Simulation summary

clean C54 TiSi2(001) surface, B atom (bonded to 4 H and B) of intact adsorbed B2H6, coverage 0.64 per nm² by r2SCAN+rVV10 (remark: the thin slab distorts; the surface is metastable, as it has a lower form; at best metastable, as a reacted form is lower) -> smallest bonded B–H distance 1.19 Å, maximum bond distance r_max(B–H) 1.32 Å, bond length d(B-B) 1.74 Å, height above the topmost non-hydrogen atom of the adsorbate-free surface 4.0 Å
one silver atom on an unsupported GaS monolayer with one sulfur vacancy on the upper side by r2SCAN+rVV10 (remark: this method missed its lab check) -> E_bind at the most favourable binding site, free-atom reference, positive when bound 2.08 eV, saddle-point energy for passing through, measured from the free-atom limit 0.19 eV, energy of the Ag atom at its global minimum site, bulk Ag as reference 1.09 eV, energy change on moving one Ag atom from the bulk to the transition state for crossing the sheet 3.35 eV, most favourable site energy, adatom on the perfect sheet taken as zero -1.55 eV, transition-state energy for passing through the sheet, relative to an adatom on the pristine sheet 0.72 eV
polar HfO2 (Pca2_1, No. 29) with 12.5% overall cation-site Y occupancy built up by successively filling adjacent cation layers parallel to the bc plane and 3.12% of the O positions left empty to compensate, stress-free, Hf28Y4O62 cell by r2SCAN+rVV10 -> density 9.740 g/cm^3, effective frequency of the polar lattice vibrations 289 cm⁻¹
bare W(110), surface W atom (bonded to 10 W, and to Al of the adsorbate; level with the adsorbate-free surface's top heavy atom; one of 2 alike) beside reacted AlCl3 (split into AlCl (on W) and 2 × Cl (on W)), coverage 0.88 per nm² by r2SCAN on r2SCAN+rVV10 geometries (remark: other products may be lower) -> ground-state Bader charge of W -0.43 e, Bader charge on W in the core-hole state, including the charge of the hole -1.06 e, initial-state W 4f7/2 CLS range over like atoms (max − min) 0.30 eV
(O2)_i in amorphous In–Ga–Zn–O (In:Ga:Zn = 1:3:6), at a site beside a void where it rests at charge 0 as a triplet O2 molecule, with O bonded to Zn at 2.32 Å, and O bonded to no metal, Fermi level at the conduction band minimum, against O2 gas by HSE06 (relaxed in HSE06) (remark: a learned potential made the glass; not checked against measurements, and a related check on crystals missed; without dispersion; one site in one model; includes a lasting rearrangement of the glass) -> formation energy of the defect in the -2 charge state -0.85 eV
reaction ZrF3(OH)⁺(g) → ZrF3⁺(g) + OH(g) by ωB97M-V//ωB97X-D3(BJ) (remark: not checked against measurements) -> E_diss at 0 K 1.63 eV
double tellurium vacancy on adjacent sites of one atomic plane in suspended monolayer 2H-MoTe2 by HSE06 hybrid DFT (remark: the defect holds the carrier little better than the perfect sheet does; a charge is only barely stable; such values missed their lab check) -> E(-/2-) - E_VBM 1.48 eV, E_CBM - E(-/2-) 0.09 eV, CTL (-1/-2) w.r.t. vacuum -3.74 eV
Al(CH3)3Br* + MoO2Br* → Al(CH3)2Br* + MoO2(CH3)Br* on Mo(111) by harmonic transition-state theory on RPBE//rev-vdW-DF2 (remark: close to its periodic image, so may depend on the cell's size; only an estimate, as no saddle converged; further bonds break past the saddle) -> log10 of the forward rate coefficient in s⁻¹ per surface site at 200 °C, for unit coverages of the reactants 4.6, log10 of the forward rate coefficient in s⁻¹ per surface site at 300 °C, for unit coverages of the reactants 5.9, log10 of the forward rate coefficient in s⁻¹ per surface site at 400 °C, for unit coverages of the reactants 6.9, log10 of the reverse rate constant in s⁻¹ at 300 °C, per site at unit coverages -2.4
near-interface N vacancy in Si3N4/Si(001), 3.2 Å into the amorphous Si3N4 from interface 1, at a site bonded to 3 Si by HSE06 hybrid DFT (remark: one site in one model; a metastable level; the defect moves or rebonds away from this site; this method missed its lab check) -> thermodynamic transition level ε(0/-1) relative to the Si valence band maximum 0.45 eV, separation of the Si conduction-band bottom from the 0/-1 charge-state transition level, E_CBM − ε 0.68 eV, ε(0/-1) − E_VBM, a-Si3N4 1.89 eV, conduction band minimum of amorphous Si3N4 minus the (0/-1) charge transition level 2.56 eV
clean (0001) facet of Ru, reaction [C5H5N]* + Ru(dmbd)(CO)3 → [C5H5N]Ru(dmbd)(CO)2* + CO (Ru(dmbd)(CO)3 = tricarbonyl(2,3-dimethylbutadiene)ruthenium) at a full inhibitor layer of pyridine (bound by pyridine → pyridine*; 2.5 per nm²), 1.57 nm² cell by rev-vdW-DF2//r2SCAN+rVV10 (remark: not checked against measurements) -> ΔE_rxn (separated reactants → adsorbed products) 0.76 eV, reaction energy between isolated reactants and isolated products 0.97 eV
aqueous-phase [Ru(C3H3NS)(H2O)5]3+, octahedral, doublet, ligand bound by 1 ring N; ligand, in any protonation state: thiazole by ωB97M-V/SMD//B3LYP-D4 with 12 explicit outer waters -> total IAO charge on the outer water molecules 0.93 e
baddeleyite-type HfO2, Se_O, on the O site with 3 Hf neighbours at a mean 2.08 Å, net spin 1 μB at charge +1 and 0 μB at charge 0 by HISS (remark: it has rearranged away from the named sites; one charge is never the lowest (negative U); this method missed its lab check) -> E(+/0) - E_VBM 2.47 eV, E_CBM - E(+/0) 4.11 eV